Within HSE, the point defect Nᵢ in baddeleyite (ZrO₂) (charge -2, spin 1/2, about C1 symmetry, nucleus: Zr with 7 O at 2.10 to 2.44 Å and 1 N at 2.17 Å, 2.17 Å from the atom with the most spin) (remark: this charge is never the stable one; the isotropic part is numerically unsure by about 3 MHz; the isotropic part lacks core polarization) is found to have an isotropic ⁹¹Zr hyperfine coupling a of 7.21 MHz.